Q: What does DFT-r2SCAN give for La2Hf2O5S2 (I4/mmm, tetragonal)?
A: The average on-site harmonic force constant for lanthanum is 170 N/m, the average on-site harmonic force constant for hafnium is 397 N/m, the average on-site harmonic force constant for oxygen is 191 N/m and the average on-site harmonic force constant for sulfur is 110 N/m.

Q: What does DFT-r2SCAN give for scandium tantalum phosphide (ScTaP) (Pnma, orthorhombic) (temperature: 600 K)?
A: The cubic anharmonic force as a percentage of the harmonic force at classical thermal displacements is 17, the four-phonon percentage of the total scattering rate of heat-carrying phonons is 4 and the tunnelling contribution as a percentage of thermal conductivity is 2.

Q: What does DFT-r2SCAN give for barium bismuth oxide (Ba2Bi2O5) (P21/c, monoclinic)?
A: The average on-site harmonic force constant for barium is 94 N/m, the average on-site harmonic force constant for bismuth is 269 N/m and the average on-site harmonic force constant for oxygen is 122 N/m.

Q: What does DFT-r2SCAN give for Sr3Al3N5 (P-1) (at 300 K)?
A: The κph is 5.5 W/m-K, the κ_lat without phonon-isotope scattering is 5.5 W/m-K, the lattice thermal conductivity at a crystallite size of 100 nm is 3.1 W/m-K, the lattice thermal diffusivity is 2.6 mm²/s, the isochoric heat capacity Cv is 2.11 MJ/(m³ K) and the heat-capacity-weighted relative anharmonic linewidth (% of phonon frequency) is 1.3.